Calculated properties

[DFT-r2SCAN] monoclinic Li4SO3H4 (space group Pm): heat of formation = -1.44 eV atom⁻¹
[DFT-HSE06] trigonal Al2BPAs2 (space group P3m1), (11-20) surface plane, 7.5 Å film: ionization potential = 5.64 eV
[DFT-HSE06] orthorhombic BaZnGa (space group Pnma): N(E) within ~0.4 eV of E_F = 0.591 states/eV per atom
[DFT-HSE06] monoclinic SnPb5S3Se3 (space group Cm): strong-absorption edge at α = 10 × 10⁴ cm⁻¹ = 1.738 eV, reflectance at 589 nm = 45.07 %, real refractive index (589 nm) = 4.865, imaginary refractive index (589 nm) = 1.014, real refractive index (193 nm) = 0.846, imaginary refractive index (193 nm) = 1.700